| Formula | Symmetry | Method | Energy of formation [eV/atom] |
|---|---|---|---|
| Ba2Cd | #139 | MACE-MPA-0 (machine-learned potential) | -0.2 |